## cesium tetrabromogallate (CsGaBr4) in #62
DFT-PBEsol results
unit cell dimension a: 12.15 angstrom
b: 7.400 angstrom
length of lattice vector c: 10.07 angstrom

## ordered Cd0.25Hg0.5Zn0.25S in #121, phosphorus replacing sulfur, substituted fraction x = 1/16
DFT-r2SCAN results
unit cell dimension a: 5.747 angstrom
length of lattice vector c: 11.64 angstrom
average of the 4 shortest interatomic distances from the doping site: 2.432 angstrom
volume change per atom: -0.131 %

## Ni7Si in Fm-3m
DFT-r2SCAN results
unit cell dimension a: 6.950 angstrom

## ordered Sn0.4Ge0.6 in #80
DFT-r2SCAN results
unit cell dimension a: 9.527 angstrom
length of lattice vector c: 6.039 angstrom

## ordered Cd0.75Zn0.25Se0.75Te0.25 in #25
DFT-r2SCAN results
unit cell dimension a: 4.311 angstrom
b: 4.340 angstrom
length of lattice vector c: 12.29 angstrom

## tetragonal perovskite BTO, strontium replacing barium, substituted fraction x = 1/8
DFT-r2SCAN results
unit cell dimension a: 3.965 angstrom
length of lattice vector c: 4.086 angstrom
average of the 12 shortest interatomic distances from the doping site: 2.803 angstrom
volume change per atom: -1.051 %

## La5Ir2Sb in #69
DFT-r2SCAN results
unit cell dimension a: 11.57 angstrom
b: 11.57 angstrom
length of lattice vector c: 13.91 angstrom

## fcc platinum, substitutional tin impurity, substituted fraction x = 1/27
DFT-r2SCAN results
unit cell dimension a: 3.952 angstrom
average of the 12 shortest interatomic distances from the doping site: 2.792 angstrom
volume change per atom: 0.878 %

## In2AlPSb2 in P3m1, Cd substituting for In (site 3 of 4), 1 in 16
DFT-r2SCAN results
unit cell dimension a: 4.366 angstrom
length of lattice vector c: 21.70 angstrom
average of the 4 shortest interatomic distances from the doping site: 2.755 angstrom
volume change per atom: -0.470 %

## ordered NbW0.5Mo0.5 in #225
DFT-r2SCAN results
unit cell dimension a: 6.449 angstrom
calculated density: 11.53 g/cm^3
average nearest-neighbour interatomic distance: 2.792 angstrom
minimum atomic pair distance r_min: 2.792 angstrom

## ordered Mg0.5Cd0.5S0.5Se0.5 in #26
DFT-r2SCAN results
unit cell dimension a: 4.199 angstrom
b: 7.223 angstrom
length of lattice vector c: 6.774 angstrom
calculated density: 4.005 g/cm^3
average nearest-neighbour interatomic distance: 2.503 angstrom
Se–neighbour distance averaged over the 4 closest atoms: 2.609 angstrom

## ScCd3InO6 in #160, lead replacing indium, substituted fraction x = 1/4
DFT-r2SCAN results
unit cell dimension a: 3.521 angstrom
length of lattice vector c: 45.54 angstrom
average of the 6 shortest interatomic distances from the doping site: 2.350 angstrom
volume change per atom: 1.284 %

## Fe6Co4PtNi in Amm2, Ir substituting for Co (next to 5 Co, 8 Fe and 1 Ni), 1 in 12
DFT-PBEsol results
unit cell dimension a: 2.691 angstrom
b: 6.399 angstrom
length of lattice vector c: 16.08 angstrom
average of the 14 shortest interatomic distances from the doping site: 2.657 angstrom
volume change per atom: 1.224 %

## Ag4Cu in I4/mmm, Zn substituting for Ag (next to 8 Ag and 4 Cu), 1 in 20
DFT-r2SCAN results
unit cell dimension a: 2.853 angstrom
length of lattice vector c: 19.64 angstrom
average of the 12 shortest interatomic distances from the doping site: 2.774 angstrom
volume change per atom: -0.736 %

## Hf2MoPd in #123, lead replacing molybdenum, substituted fraction x = 1/8
DFT-r2SCAN results
unit cell dimension a: 3.344 angstrom
length of lattice vector c: 6.559 angstrom
average of the 8 shortest interatomic distances from the doping site: 2.971 angstrom
volume change per atom: 1.510 %

## SnSSe, bismuth replacing sulfur in a sheet, substituted fraction x = 1/12
DFT-HSE06 results
unit cell dimension a: 3.761 angstrom
b: 6.493 angstrom
distance between the outermost atomic planes: 3.703 angstrom
average of the 3 shortest interatomic distances from the doping site: 3.031 angstrom
relative variation of the area per atom: 0.799 %